Simulation summary

[PET-OMat-S (machine-learned potential)] In2NAs (P3m1): ΔEf = 0.12 eV atom⁻¹
[PBE+D3(BJ)] SnSSe (P3m1), Cl_{S} (site 1 of 2), site fraction 1/8: lattice parameter a = 3.775 angstrom, unit-cell edge length c = 11.84 angstrom, average distance from the impurity site to the 3 nearest atoms = 2.783 angstrom, volumetric strain based on volume per atom = 1.142 %
[LDA] ordered Ga0.25Al0.75N (P3m1), C_{N} (site 1 of 4), site fraction 1/16 (remark: doubtful): net magnetic moment of the simulation cell (spin only) = 0.375 μ_B, highest spin magnetic moment among all atomic sites = 0.141 μ_B
[LDA] GeBiSbTe4 (R3m): CBM effective mass = 0.09 mₑ
[PBE] AlInI6O18 (P3): directional harmonic mean hole mass ⟨1/mh*⟩⁻¹ = 2.916 mₑ, energy relative to the composition-weighted average of AlI3O9 and InI3O9 in their P63 forms = 0.248 meV per atom
[LDA] Ge2Sb2Se5(0 1 0) (Cm), 8.4 Å slab: mean distance to the closest neighbouring atom = 2.597 angstrom, separation of the film's two opposite outermost atomic planes = 5.691 angstrom, minimum atomic pair distance r_min = 2.506 angstrom
[LDA] Ge5C (I-4m2), In_{C}, site fraction 1/5: DOS within ~0.4 eV of EF = 0.132 states/eV per atom
[PBE] KLaTa2O6 (Cmmm), F_{O} (site 1 of 3), site fraction 1/18: DOS within ~0.4 eV of EF = 0.284 states/eV per atom
[PBE] ordered Ga0.2Al0.8As(1 0 0) (Imm2), 6.1 Å slab: E_surf = 0.73 J m⁻²
[PBEsol] HfCr2(10-10) (P6_3/mmc), 13.0 Å slab: E_surf = 2.92 J m⁻²
[PBEsol] ordered Li4In2Al0.5Ga0.5As (C2/m): mean Ga–neighbor distance (14 nearest neighbors) = 2.994 angstrom, mean Al–neighbor distance (14 nearest neighbors) = 2.998 angstrom
[PBE] ZrHf2TiO8 (C222): energy relative to the composition-weighted average of ZrTi3O8 and ZrHf3O8 in their C222 forms = 10.55 meV per atom
[MACE-MPA-0 (machine-learned potential)] rutile iridium(IV) oxide, neutral V_{Ir}, supercell of 24 atoms, under oxygen-rich conditions: ΔEf = -0.01 eV
[PBE+D3(BJ)] Hf3SeS5 (P31m): lowest optical-branch frequency at the BZ center (negative for an imaginary mode) = 56.71 cm^-1
[PBE] germanium disulphide, neutral Ge_{S} in a sheet, supercell of 36 atoms, under sulfur-rich conditions: ΔEf = 1.53 eV
[PBEsol] elemental manganese(0 0 1) (Fm-3m), 13.8 Å slab (remark: doubtful): vacuum work function = 4.80 eV; vs measured: Mn (bcc): work function = 4.1 eV